Compound & System & Theory & Remark & ¹⁷O QCC (C_Q) [MHz] & η$_Q$ \\
\hline
InGaZnO$_4$ (amorphous, quench rate = 3 K/ps) & O atom (bonded to 1 In, 1 Ga and 1 Zn; 3.05 Å from the defect) at an O vacancy holding one H (charge -1; as H on metal; the missing O was bonded to 2 Ga and 1 Zn; nearest metals Zn at 1.4 Å, Ga at 1.4 Å, Ga at 2.0 Å, Zn at 3.4 Å and Zn at 3.7 Å) & r2SCAN & such values missed their lab check; a learned potential made the glass; it may ionize in a larger cell; metals trap two of the electrons, and in HSE06 such forms are almost never as stable as charge +1 & 3.38 & 0.62 \\